Calculated properties

| compound | symmetry | theory | remark | E_f [eV atom⁻¹] |
|---|---|---|---|---|
| Pt4Cu3Sn | I4/mmm | r²SCAN+rVV10 | - | -0.3 |
| C2GaGeMo4 | P-6m2, #187 | DFT (r2SCAN) | - | -0.1 |
| InLaMgZn2 | C2, #5 | DFT (PBEsol) | - | -0.3 |
| InIr2Y | P6_3/mmc, #194 | DFT-LDA | doubtful: it includes the strain energy of another functional's geometry | -0.4 |
| Ti3Ag2 | I4/mmm | DFT (r2SCAN) | - | 0.0 |
| SNF3 | Pnma | SevenNet-0+D3(BJ) (machine-learned potential) | - | -0.9 |
| BiInZn | Cm, #8 | hybrid DFT (HSE06) | - | 0.1 |
| Au8Hf | I4/mmm, #139 | MACE-MPA-0 (machine-learned potential) | - | -0.2 |
| MnRu5 | Amm2, #38 | PET-OMat-S (machine-learned potential) | - | 0.0 |
| Co5Ni3Pt2 | P3m1, #156 | BEEF-vdW | doubtful: it includes the strain energy of another functional's geometry | 0.0 |
| CaKO6Ta2 | Cmmm, #65 | DFT (r2SCAN) | - | -3.1 |
| CdSeTeZn | P4/nmm, #129 | PET-MAD-S 1.6 (machine-learned potential) | - | -0.5 |